{"formula": "BaNiIrZn", "sg": "R3m", "xc": "r2SCAN", "remark": "metallic, and in good metals electrons carry most of the heat", "electronic thermal conductivity by Wiedemann Franz at 300 K [W/(m K)]": 22, "bulk over shear modulus": 3.29, "longitudinal sound speed [km/s]": 3.60, "transverse sound speed [km/s]": 1.67, "mean sound speed [km/s]": 1.88, "Debye temperature [K]": 201, "minimum lattice thermal conductivity [W/(m K)]": 0.49}